DFT results

Q: What does PBE+D3(BJ) give for a sheet of TaS2 (two layers, parallel, S over S)?
A: The cell parameter a is 3.307 Å, the nearest-neighbor distance averaged over all atoms is 2.470 Å, the distance between the outermost atomic planes is 9.623 Å and the vertical separation of the two layer centers is 6.480 Å.

Q: What does PBE+D3(BJ) give for a sheet of WSTe (two layers, turned 180°, S over W)?
A: The cell parameter a is 3.319 Å, the nearest-neighbor distance averaged over all atoms is 2.523 Å, the distance between the outermost atomic planes is 9.878 Å and the vertical separation of the two layer centers is 6.469 Å.

Q: What does PBE+D3(BJ) give for a free-standing 2D crystal of SbScSe2Te (two layers, turned 180°, Te over Se)?
A: The cell parameter a is 3.985 Å, the nearest-neighbor distance averaged over all atoms is 2.803 Å, the distance between the outermost atomic planes is 17.18 Å and the vertical separation of the two layer centers is 10.40 Å.

Task: estimate the PBE+D3(BJ) result for a free-standing 2D crystal of BiSbSe2Te (two layers, turned 180°, Se over Te).
Answer: cell parameter a 4.141 Å, nearest-neighbor distance averaged over all atoms 2.898 Å, distance between the outermost atomic planes 17.05 Å and vertical separation of the two layer centers 9.812 Å

Q: What does PBEsol give for Ge2PbSi [R3m]?
A: The cell parameter a is 4.162 Å, the c is 20.80 Å, the volumetric mass density is 6.073 g/cc, the nearest-neighbor distance averaged over all atoms is 2.480 Å and the Ge–neighbour distance averaged over the 4 closest atoms is 2.572 Å.

Q: What does rev-vdW-DF2 give for a free-standing 2D crystal of Bi2GeTe4 (two layers, parallel, Te over Te)?
A: The cell parameter a is 4.309 Å, the nearest-neighbor distance averaged over all atoms is 3.031 Å, the distance between the outermost atomic planes is 26.54 Å and the vertical separation of the two layer centers is 15.22 Å.

Q: What does PBE+D3(BJ) give for a free-standing 2D crystal of zirconium(I) chloride (two layers, parallel, Cl over Cl)?
A: The cell parameter a is 3.395 Å, the nearest-neighbor distance averaged over all atoms is 2.623 Å, the distance between the outermost atomic planes is 15.18 Å and the vertical separation of the two layer centers is 9.313 Å.

Q: What does PBEsol give for yttrium orthoniobate [P2/c]?
A: The cell parameter a is 5.090 Å, the unit cell dimension b is 5.395 Å, the c is 5.281 Å, the volumetric mass density is 5.662 g/cc, the nearest-neighbor distance averaged over all atoms is 1.967 Å and the β angle of the conventional unit cell is 96.11 degrees.
In the lab, YNbO4 (C2/c) shows a density of 5.52 g/cm³.

Q: What does PBE give for Co2CuGe2 [Pmma]?
A: The cell parameter a is 5.011 Å, the unit cell dimension b is 3.875 Å, the c is 6.678 Å, the volumetric mass density is 8.366 g/cc and the nearest-neighbor distance averaged over all atoms is 2.415 Å.

Q: What does PBE give for AuCuSn2 [Pmma]?
A: The cell parameter a is 5.446 Å, the unit cell dimension b is 4.223 Å, the c is 7.546 Å, the volumetric mass density is 9.529 g/cc, the nearest-neighbor distance averaged over all atoms is 2.722 Å and the Au–neighbour distance averaged over the 8 closest atoms is 2.868 Å.

Q: What does PBE+D3(BJ) give for a free-standing 2D crystal of molybdenum(IV) selenide?
A: The cell parameter a is 3.283 Å, the nearest-neighbor distance averaged over all atoms is 2.531 Å and the distance between the outermost atomic planes is 3.354 Å.

Q: What does PBE+D3(BJ) give for a free-standing 2D crystal of indium(II) sulfide (two layers, parallel, S over S)?
A: The cell parameter a is 3.872 Å, the nearest-neighbor distance averaged over all atoms is 2.537 Å, the distance between the outermost atomic planes is 14.01 Å and the vertical separation of the two layer centers is 8.811 Å.

Q: What does PBE give for AlAsInSb [Pmm2]?
A: The cell parameter a is 4.354 Å, the unit cell dimension b is 4.400 Å, the c is 6.191 Å, the volumetric mass density is 4.739 g/cc, the nearest-neighbor distance averaged over all atoms is 2.617 Å and the As–neighbour distance averaged over the 4 closest atoms is 2.621 Å.

Q: What does PBE+D3(BJ) give for a free-standing 2D crystal of GaSbSe2Te?
A: The cell parameter a is 3.929 Å, the nearest-neighbor distance averaged over all atoms is 2.764 Å and the distance between the outermost atomic planes is 6.621 Å.

Q: What does rev-vdW-DF2 give for a free-standing 2D crystal of lead monoselenide (two layers, turned 180°, Pb over a hollow)?
A: The cell parameter a is 4.070 Å, the nearest-neighbor distance averaged over all atoms is 2.824 Å, the distance between the outermost atomic planes is 5.946 Å and the vertical separation of the two layer centers is 4.380 Å.

Task: estimate the PBE+D3(BJ) result for a free-standing 2D crystal of GaInS2 (two layers, turned 180°, S over S).
Answer: cell parameter a 3.725 Å, nearest-neighbor distance averaged over all atoms 2.445 Å, distance between the outermost atomic planes 13.52 Å and vertical separation of the two layer centers 8.564 Å

Q: What does PBEsol give for Ti2V2Si3Pd [Pmmm]?
A: The cell parameter a is 3.400 Å, the unit cell dimension b is 4.030 Å, the c is 7.854 Å, the volumetric mass density is 5.993 g/cc, the nearest-neighbor distance averaged over all atoms is 2.549 Å and the V–neighbour distance averaged over the 12 closest atoms is 2.683 Å.

Task: estimate the PBE result for tetragonal barium metatitanate.
Answer: cell parameter a 3.997 Å, c 4.203 Å, volumetric mass density 5.767 g/cc, nearest-neighbor distance averaged over all atoms 2.094 Å and Ba–neighbour distance averaged over the 12 closest atoms 2.879 Å
In experiments on it, a = 3.98, c = 4.03 Å (tetragonal) and the density is 6.02 g/cm³ (tetragonal, calculated from crystal structure).

Q: What does PBE+D3(BJ) give for a free-standing 2D crystal of tin ditelluride (two layers, turned 180°, Te over Sn)?
A: The cell parameter a is 4.137 Å, the nearest-neighbor distance averaged over all atoms is 2.972 Å, the distance between the outermost atomic planes is 9.571 Å and the vertical separation of the two layer centers is 6.035 Å.

Q: What does PBEsol give for Ga2InN3 [P3m1]?
A: The cell parameter a is 3.290 Å, the c is 8.130 Å, the volumetric mass density is 6.455 g/cc, the nearest-neighbor distance averaged over all atoms is 1.968 Å and the Ga–neighbour distance averaged over the 4 closest atoms is 1.980 Å.

Task: estimate the PBE result for yttrium orthoscandate [P63/mmc].
Answer: cell parameter a 3.582 Å, c 12.39 Å, volumetric mass density 4.388 g/cc, nearest-neighbor distance averaged over all atoms 2.119 Å and Y–neighbour distance averaged over the 6 closest atoms 2.306 Å
In experiments on YScO3 (perovskite, Pnma), the density is 4.931 g/cm³ (from unit-cell volume).

Q: What does PBEsol give for AlAsInP [Pmm2]?
A: The cell parameter a is 4.068 Å, the unit cell dimension b is 4.094 Å, the c is 5.771 Å, the volumetric mass density is 4.280 g/cc, the nearest-neighbor distance averaged over all atoms is 2.451 Å and the Al–neighbour distance averaged over the 4 closest atoms is 2.430 Å.

Task: estimate the r2SCAN result for AsGa4PSb2 [Cm].
Answer: cell parameter a 13.75 Å, unit cell dimension b 4.137 Å, c 7.167 Å, volumetric mass density 5.197 g/cc, nearest-neighbor distance averaged over all atoms 2.462 Å and β angle of the conventional unit cell 100.0 degrees

Task: estimate the PBE result for Ti5Nb [Cm].
Answer: cell parameter a 10.74 Å, unit cell dimension b 2.844 Å, c 7.068 Å, volumetric mass density 5.241 g/cc, nearest-neighbor distance averaged over all atoms 2.764 Å and β angle of the conventional unit cell 102.8 degrees

Q: What does PBE+D3(BJ) give for a free-standing 2D crystal of germanium(IV) selenide?
A: The cell parameter a is 3.582 Å, the nearest-neighbor distance averaged over all atoms is 2.567 Å and the distance between the outermost atomic planes is 3.040 Å.

Task: estimate the PBE+D3(BJ) result for a free-standing 2D crystal of vanadium(IV) sulfide (two layers, turned 180°, S over a hollow).
Answer: cell parameter a 3.139 Å, nearest-neighbor distance averaged over all atoms 2.341 Å, distance between the outermost atomic planes 8.675 Å and vertical separation of the two layer centers 5.690 Å

Task: estimate the PBE+D3(BJ) result for a free-standing 2D crystal of AsBrV (two layers, turned 180°, As over V).
Answer: cell parameter a 3.310 Å, nearest-neighbor distance averaged over all atoms 2.507 Å, distance between the outermost atomic planes 9.569 Å and vertical separation of the two layer centers 6.277 Å

Task: estimate the PBE+D3(BJ) result for a sheet of InGaSSe (two layers, turned 180°, Se over Ga).
Answer: cell parameter a 3.800 Å, nearest-neighbor distance averaged over all atoms 2.513 Å, distance between the outermost atomic planes 13.16 Å and vertical separation of the two layer centers 8.112 Å

Q: What does r2SCAN give for S3Sn2Te [C2]?
A: The cell parameter a is 11.60 Å, the unit cell dimension b is 6.010 Å, the c is 6.325 Å, the volumetric mass density is 3.958 g/cc, the nearest-neighbor distance averaged over all atoms is 2.473 Å and the β angle of the conventional unit cell is 118.6 degrees.

Q: What does PBE+D3(BJ) give for a sheet of SnSSe (two layers, turned 180°, S over Se)?
A: The cell parameter a is 3.735 Å, the nearest-neighbor distance averaged over all atoms is 2.636 Å, the distance between the outermost atomic planes is 9.850 Å and the vertical separation of the two layer centers is 6.767 Å.

Q: What does rev-vdW-DF2 give for a free-standing 2D crystal of tungsten(IV) telluride (two layers, turned 180°, Te over a hollow)?
A: The cell parameter a is 3.537 Å, the nearest-neighbor distance averaged over all atoms is 2.735 Å, the distance between the outermost atomic planes is 10.92 Å and the vertical separation of the two layer centers is 7.277 Å.

Q: What does PBE+D3(BJ) give for S3SeSnZr [P3m1]?
A: The cell parameter a is 3.680 Å, the c is 11.78 Å, the volumetric mass density is 4.630 g/cc, the nearest-neighbor distance averaged over all atoms is 2.591 Å and the Zr–neighbour distance averaged over the 6 closest atoms is 2.620 Å.